Calculated properties

| Compound | Case | Theory | Remark | Reactive adsorption energy from the gas (negative if exothermic) [eV] |
|---|---|---|---|---|
| XeF$_2$ on free-standing monolayer MoS$_2$ with 1/16 of the top-layer S atoms removed | coverage 0.72 per nm², reacted: split into Xe (unbound), F (on S) and F (on Mo), 2 Xe-F bonds opened | ωB97M-V//r2SCAN+rVV10 | not checked against measurements; other products may be lower | -3.65 |
| HCl adsorbed on bare tetragonal SrTiO3(001), SrO-ended | coverage 0.83 per nm², reacted: split into Cl (on Sr) and H (on O), 1 Cl-H bond opened | HSE06-D3//r2SCAN+rVV10 | not checked against measurements; the real surface's reconstruction is left out; other products may be lower | -2.83 |
| MoO$_2$Cl$_2$ adsorbed on the bare a-InGaZnO$_4$ surface (a = amorphous) | coverage 0.86 per nm², reacted: split into MoO2Cl (on Ga and O) and Cl (on Zn), 1 Mo-Cl bond opened | ωB97M-V//r2SCAN+rVV10 | not checked against measurements; one small patch, and a learned potential made the glass; other products may be lower | -3.34 |
| WOCl$_4$ on the bare p(2×2)-reconstructed Si(100) surface with buckled dimers | coverage 0.85 per nm², reacted: split into WOCl2 (on Si) and 2 × Cl (on Si), 2 W-Cl bonds opened | r2SCAN+rVV10 | this method missed its lab check; other products may be lower | -4.31 |
| O3 adsorbed on amorphous SiO2 with 4.1 Si-CH3 per nm² | coverage 0.69 per nm², reacted: split into CH3O (with CH3 from the surface, unbound) and O2 (on C and Si), 1 O-O bond opened | ωB97M-V//r2SCAN+rVV10 | not checked against measurements; one small patch, and a learned potential made the glass; other products may be lower | -5.78 |
| octafluorocyclobutane adsorbed on bare C54-TiSi2(001) | coverage 0.64 per nm², reacted: split into F (on Ti), C4F5 (on Ti) and 2 × F (on Si and Ti), 3 C-F bonds opened | optB88-vdW | not checked against measurements; the thin slab distorts; the surface is metastable, as it has a lower form; other products may be lower | -6.62 |
| HF adsorbate on a hydroxylated monoclinic ZrO$_2$(-111) surface with a bridging OH coverage of 4.5 per nm² | coverage 0.75 per nm², reacted: split into F (on Zr) and H (on O), 1 F-H bond opened | HSE06-D3//r2SCAN+rVV10 | not checked against measurements; other products may be lower | -1.73 |
| BCl3 adsorbed on bare Mo(110) | coverage 0.89 per nm², reacted: split into BCl (on Mo) and 2 × Cl (on Mo), 2 B-Cl bonds opened | r2SCAN+rVV10 | this method missed its lab check; other products may be lower | -4.83 |
| Hf(NMe2)4 adsorbed on hydroxylated monoclinic HfO2(-111), with 2.3 terminal OH and 2.3 bridging OH per nm² | coverage 0.76 per nm², reacted: split into HfC6H18N3 (on Hf and O) and C2H7N (with H from the surface, unbound), 1 Hf-N bond opened | r2SCAN+rVV10 | not checked against measurements; other products may be lower | -4.08 |
| AsH$_3$ on clean NiAl(110) | coverage 1.08 per nm², reacted: split into AsH (on Al and Ni) and 2 × H (on Ni), 2 As-H bonds opened | r2SCAN+rVV10 | this method missed its lab check; other products may be lower | -2.19 |
| HBr adsorbed on hydroxylated wurtzite ZnO(0001) with 5.6 bridging OH per nm² | coverage 0.92 per nm², reacted: split into Br (on Zn) and H (on O), 1 Br-H bond opened | HSE06-D3//r2SCAN+rVV10 | not checked against measurements; the slab has an unscreened polarization field; other products may be lower | -2.80 |
| B$_2$H$_6$ adsorbed on clean cubic TaN(100) (distorted) | coverage 0.65 per nm², reacted: 1 of its B on 1 N and 1 Ta, 2 of its H on 1 Ta, 1 of its B on 1 Ta, rearranged, and in the adsorbate 1 B-H bond opened | rev-vdW-DF2 | the same calculation in r2SCAN+rVV10 missed its lab check; the thin slab distorts; the surface is metastable, as it has a lower form; other products may be lower | -1.64 |
| HCl adsorbed on GaN(0001), with H on three in four of the top Ga atoms | coverage 0.95 per nm², reacted: split into Cl (on Ga) and H2 (with H from the surface, unbound), 1 Cl-H bond opened | rev-vdW-DF2//r2SCAN+rVV10 | not checked against measurements; the slab has an unscreened polarization field; other products may be lower | -1.30 |
| SiCl2 adsorbed on bare Ru(0001) | coverage 0.99 per nm², reacted: split into SiCl (on Ru) and Cl (on Ru), 1 Si-Cl bond opened | r2SCAN+rVV10 | this method missed its lab check; other products may be lower | -4.71 |
| acetylacetone (enol) adsorbed on hydroxylated β-Ga2O3(010), with 5.8 terminal OH and 5.8 bridging OH per nm² | coverage 0.73 per nm², reacted: split into C5H7O2 (on Ga) and H (on O), 1 O-H bond opened | r2SCAN+rVV10 | not checked against measurements; other products may be lower | -1.26 |
| NF$_3$ adsorbed on germanium (100)-(2×1) terminated with one Cl per dimer atom | coverage 0.78 per nm², reacted: split into NF2 (on Ge) and F (on Ge), 1 F-N bond opened | RPBE-D3//r2SCAN+rVV10 | not checked against measurements; other products may be lower | -0.72 |